First-principles data

delafossite CuInO2 [R-3m], Be substituting for In, 1 in 7 by PBEsol → largest spin moment on one atom 0.142 μB
Pb3Sn2Se2Te3 [R3m], (11-20) surface, 6.6 Å film by PBEsol → ionization energy 4.47 eV
Pt5Al(110) [#12], film thickness 10.9 Å by HISS → calculated band gap 0.00 eV
copper(II) niobate (CuNb2O6), slab cut parallel to the (100) plane, ~11 Å thick, indexed on the ordered crystal's axes, outermost O replaced by S by HSE06 (remark: doubtful) → calculated band gap 1.58 eV